| crystal | space group | method | formation energy per atom [eV per atom] |
|---|---|---|---|
| Pt-Zn-Ga compound PtZn₂Ga | P6₃/mmc, hexagonal | r2SCAN meta-GGA | -0.46 |
| ordered Sn₀.₅Si₀.₂₅Ge₀.₂₅O₂ | I-4m2, tetragonal | r²SCAN+D3(BJ)-ATM | -2.03 |